Simulation summary

HISS run on TlHfS2Cl in P21/m, +1.5% uniaxial strain along [010] finished: computed electronic band gap = 2.6 eV
r²SCAN run on HfPtCu4 in F-43m finished: bulk resistivity at room temperature = 18 μΩ cm
GGA-PBEsol run on Sc2Y5LaO12 in P1 finished: average electron effective mass = 0.59 m0
r²SCAN run on VInO4 in Cmcm, uniaxially strained by +1.6% along [100] finished: lowest q = 0 optical phonon frequency ν_opt (minus sign if imaginary) = 107.4 cm-1, direction-averaged optical dielectric constant = 3.880, directionally averaged long-wavelength refractive index = 1.970
r2SCAN+rVV10 run on CrRbKH5 in Pmmm (remark: not the ground state) finished: enthalpy of formation = -0.2 eV atom⁻¹
HSE12s run on CuEuGe3 in I4mm finished: computed electronic band gap = 0.0 eV
MS2 run on SnBa4P in P4/mmm finished: cell volume per atom = 42 Å3/atom
r²SCAN run on InGa5PSb5 in Pmm2 (remark: without LO-TO splitting) finished: top zone-centre optical mode = 310 cm-1
GGA-PBEsol run on NaSr2AcTe2Se2 in P2/m finished: average electron effective mass = 0.41 m0
SevenNet-0+D3(BJ) (machine-learned potential) run on Zr3HfF8 in R3m finished: C44 = 24.90 GPa, Poisson's ratio (Hill) = 0.340
r²SCAN run on Na2AlGaS4 in I-42m (remark: doubtful) finished: mh* (harmonic average over directions) = 0.792 m0
GGA-PBEsol run on Au2SiS3 in Cc, cell parameters taken from Au2GeS3 (remark: without LO-TO splitting) finished: top zone-centre optical mode = 535 cm-1
GGA-PBEsol run on Be3SO2 in Cmc2_1 finished: average electron effective mass = 0.73 m0
LDA run on Cd3Mg3SeTe5 in P3m1 finished: computed electronic band gap = 1.2 eV
rev-vdW-DF2 run on Zr2HfSe3S3 in P1 finished: enthalpy of formation = -1.6 eV atom⁻¹
RPA@r2SCAN run on Sc2CdO4 in R3m finished: enthalpy of formation = -3.0 eV atom⁻¹
r2SCAN+rVV10 run on CuNiCoTa in Pmmm, cell parameters taken from TaRuNiCu finished: total magnetic moment per atom = 0.0 Bohr magnetons per atom
r2SCAN+rVV10 run on PtZrHfTeS5 in Cm finished: mass per unit volume = 5.963 g/cc, average nearest-neighbor distance = 2.484 Å, a-axis lattice constant = 13.66 Å, cell length b = 3.635 Å, lattice constant c = 8.942 Å, conventional unit-cell parameter β = 109.2 deg
r²SCAN run on ZnBeMg2S4 in R3m finished: cell volume per atom = 20 Å3/atom
GGA-PBEsol run on SnSc2N in R-3m finished: cell volume per atom = 17 Å3/atom
r2SCAN+D3(BJ) run on BaHOI in P6_3mc finished: lowest q = 0 optical phonon frequency ν_opt (minus sign if imaginary) = 18.66 cm-1, direction-averaged optical dielectric constant = 3.220, directionally averaged long-wavelength refractive index = 1.794, Δn (ne − no) = 0.024
SCAN+rVV10 run on Rh6Mg2C in Fm-3m finished: DOS within ~0.2 eV of EF = 0.638 states/eV per atom
vdW-DF-cx run on Mg3Sr in Fm-3m finished: cell volume per atom = 28 Å3/atom
r²SCAN run on SnPt5P in P4/mmm finished: computed electronic band gap = 0.0 eV
LDA run on SnNa2STe2 in P3m1, cell parameters taken from Ag2SnSTe2 finished: DOS within ~0.2 eV of EF = 0.446 states/eV per atom
r²SCAN run on SnBaS3 in C2/m (remark: without LO-TO splitting) finished: top zone-centre optical mode = 347 cm-1
PET-OMAD-S+D3(BJ) (machine-learned potential) run on Be2LiKP2 in C2/m finished: cell volume per atom = 16 Å3/atom
r²SCAN run on Al2CuNiCo in P3m1, under +3% shear between [0001] and [1-100] (remark: without LO-TO splitting) finished: top zone-centre optical mode = 409 cm-1
LDA run on TlCaI3 in P2_1/m finished: cell volume per atom = 38 Å3/atom
GGA-PBEsol run on In4GaAsSb4 in Imm2 finished: ΘD (elastic) = 209.7 K
r2SCAN+D3(BJ) run on SnTe2 in P2_1/c finished: cell volume per atom = 37 Å3/atom
HSE06+D3(BJ) run on MoZrS2SeTe in P1 finished: DOS within ~0.4 eV of EF = 0.379 states/eV per atom